Simulation summary

## tungsten [Im3̄m], substitutional Ta on the W site at the 1/2⟨111⟩ 71° mixed dislocation, b = 1/2⟨111⟩, ξ ∥ ⟨111⟩, (110) glide plane, defect repeated periodically every 8.2 Å along the line
DFT-PBEsol results
shortest interatomic distance to Ta at the core: 2.73 Å
Löwdin charge on Ta at the dislocation core: 0.11 e
distance of the lowest-energy site from the dislocation core centre: 2.4 Å
Voronoi excess volume of its most favourable core site before segregation: 13.0 %